Calculated properties

rhombohedral LiSbO<sub>3</sub> (lithium antimonate) [R-3], -4.5% biaxial strain in the (11-20) plane, other dimensions held by PET-OMAD-S+D3(BJ) (machine-learned potential) -> energy relative to the unstrained cell 30.46 meV/atom, mean in-plane stress, positive in tension -11.09 GPa
hexagonal Ir<sub>11</sub>Ni [P-6m2], +2.4% uniaxial strain along [1-100], other dimensions held by PBE (remark: doubtful) -> energy relative to the unstrained cell 14.41 meV/atom
trigonal Pb<sub>2</sub>SiGeN<sub>4</sub> [P3m1], -1% biaxial strain in the (0001) plane by PBE+D3(BJ) -> energy relative to the unstrained cell 3.056 meV/atom, mean in-plane stress, positive in tension -3.187 GPa
CoCu3 [Cmmm], +3% biaxial strain in the (001) plane, other dimensions held by PET-OMat-S (machine-learned potential) -> energy relative to the unstrained cell 20.90 meV/atom, mean in-plane stress, positive in tension 8.936 GPa
Ga4SbAs2P [P-42m], +1% biaxial strain in the (001) plane by GFN1-xTB (tight binding) -> energy relative to the unstrained cell 1.227 meV/atom, mean in-plane stress, positive in tension 0.794 GPa
rhombohedral AgCuBr<sub>2</sub> [R3m], +2.25% uniaxial strain along [0001] by PET-OMAD-S (machine-learned potential) -> energy relative to the unstrained cell 1.544 meV/atom, uniaxial stress, positive in tension 0.913 GPa
monoclinic GeZrO<sub>4</sub> [P2<sub>1</sub>/m], -1% uniaxial strain along [010] by SevenNet-l3i5 (machine-learned potential) -> energy relative to the unstrained cell 0.601 meV/atom, uniaxial stress, positive in tension -1.618 GPa
h-boron nitride, -1.5% biaxial strain in the (0001) plane by LDA -> energy relative to the unstrained cell 14.71 meV/atom, mean in-plane stress, positive in tension -18.36 GPa
tetragonal Ba<sub>2</sub>ZrTiO<sub>6</sub> [P4/mmm], +1.6% uniaxial strain along [001] by PBEsol -> energy relative to the unstrained cell 2.789 meV/atom, uniaxial stress, positive in tension 4.118 GPa
orthorhombic PdSn<sub>4</sub> [Ccce], -0.75% biaxial strain in the (100) plane by PBE -> energy relative to the unstrained cell 0.921 meV/atom, mean in-plane stress, positive in tension -0.727 GPa
rhombohedral SnAl<sub>2</sub>GeO<sub>6</sub> [R3], +1.2% biaxial strain in the (0001) plane by MACE-MPA-0 (machine-learned potential) -> energy relative to the unstrained cell 3.718 meV/atom, mean in-plane stress, positive in tension 4.589 GPa
monoclinic In<sub>3</sub>Ga<sub>5</sub>TeSe<sub>7</sub> [Cm], +2.4% biaxial strain in the (100) plane by PBE+D3(BJ) -> energy relative to the unstrained cell 7.797 meV/atom, mean in-plane stress, positive in tension 1.925 GPa
In5Ga3Te3Se5 [Cm], -3% uniaxial strain along [010] by SevenNet-l3i5+D3(BJ) (machine-learned potential) -> energy relative to the unstrained cell 3.386 meV/atom, uniaxial stress, positive in tension -1.199 GPa
MoS<sub>2</sub> (molybdenum(IV) sulfide), freestanding sheet, +1% biaxial strain in its plane by non-SCC DFTB+LJ (tight binding) -> energy relative to the unstrained cell 4.041 meV/atom, mean in-plane stress, positive in tension 2.068 N/m
GaAlNP [P3m1], -3% biaxial strain in the (10-10) plane by LDA -> energy relative to the unstrained cell 20.66 meV/atom, mean in-plane stress, positive in tension -7.475 GPa
trigonal Sn<sub>3</sub>Si [P3m1], -3% biaxial strain in the (0001) plane by SevenNet-0 (machine-learned potential) -> energy relative to the unstrained cell 10.91 meV/atom, mean in-plane stress, positive in tension -1.801 GPa